First-principles data

Compound, System, Method, Remark, Result
gaseous BF3(thf), name: trifluoro(tetrahydrofuran)boron, G0W0@ωB97X-D3(BJ)//ωB97X-D3(BJ), -, "binding energy of occupied level 7 (counted from the highest, with levels of like energy grouped) 14.9 eV; binding energy of occupied level 8 (counted from the highest, with levels of like energy grouped) 15.4 eV; binding energy of occupied level 9 (counted from the highest, with levels of like energy grouped) 16.0 eV; binding energy of occupied level 10 (counted from the highest, with levels of like energy grouped) 16.3 eV; binding energy of occupied level 11 (counted from the highest, with levels of like energy grouped) 16.6 eV; binding energy of occupied level 12 (counted from the highest, with levels of like energy grouped) 17.6 eV"
gaseous ZrMeCl, name: chloro(methyl)zirconium, G0W0@ωB97X-D3(BJ)//ωB97X-D3(BJ), not checked against measurements; a ground state's spin is unsure, "binding energy of occupied level 7 (counted from the highest, with levels of like energy grouped) 21.6 eV; binding energy of occupied level 8 (counted from the highest, with levels of like energy grouped) 23.9 eV; binding energy of occupied level 9 (counted from the highest, with levels of like energy grouped) 36.3 eV; binding energy of occupied level 10 (counted from the highest, with levels of like energy grouped) 37.3 eV"
gaseous Rh(C2H4)2, name: bis(ethylene)rhodium, G0W0@ωB97X-D3(BJ)//ωB97X-D3(BJ), not checked against measurements, "binding energy of occupied level 7 (counted from the highest, with levels of like energy grouped) 11.5 eV; binding energy of occupied level 8 (counted from the highest, with levels of like energy grouped) 11.7 eV; binding energy of occupied level 9 (counted from the highest, with levels of like energy grouped) 12.9 eV; binding energy of occupied level 10 (counted from the highest, with levels of like energy grouped) 14.4 eV; binding energy of occupied level 11 (counted from the highest, with levels of like energy grouped) 14.8 eV; binding energy of occupied level 12 (counted from the highest, with levels of like energy grouped) 15.9 eV"
gaseous Hmmp, name: 1-methoxy-2-methyl-2-propanol, G0W0@ωB97X-D3(BJ)//ωB97X-D3(BJ), -, "binding energy of occupied level 7 (counted from the highest, with levels of like energy grouped) 14.8 eV; binding energy of occupied level 8 (counted from the highest, with levels of like energy grouped) 14.9 eV; binding energy of occupied level 9 (counted from the highest, with levels of like energy grouped) 15.7 eV; binding energy of occupied level 10 (counted from the highest, with levels of like energy grouped) 16.7 eV; binding energy of occupied level 11 (counted from the highest, with levels of like energy grouped) 16.8 eV; binding energy of occupied level 12 (counted from the highest, with levels of like energy grouped) 17.3 eV"